1. Rh_2/θ-TaN(0001):NH (1 ML, on the next N sites): PBEsol (remark: an idealized termination; the same calculation in r2SCAN+rVV10 missed its lab check; reactions weren't searched for, so a lower one may exist) energy difference E(surface bonds broken) − E(lowest intact form) -1.60 eV
2. a 5-atom Co cluster on β-Si3N4(10-10) with 4.5 NH2 and 4.5 NH per nm²: r2SCAN+rVV10 (remark: this method missed its lab check; reactions weren't searched for, so a lower one may exist) energy difference E(surface bonds broken) − E(lowest intact form) -0.05 eV